We ran HSE06 with independent particles on hexagonal cadmium cyanamide [P6_3/mmc] (wavelength: 589) and found that its optical absorption coefficient at 589 nm (HSE06 bands) is 0 per μm, its independent-particle optical dielectric constant from the HSE06 band structure is 3.95 and its Abbe value based on the HSE06 electronic structure is 28.3.

We ran r²SCAN on Mo3Re2Si3 [I4/m] and found that its mass per unit volume is 11.13 g cm⁻³, its energy above the convex hull of competing phases is 63 meV atom⁻¹, its E_coh is 6.03 eV/atom and its density of states at the Fermi level is 0.81 per eV per atom.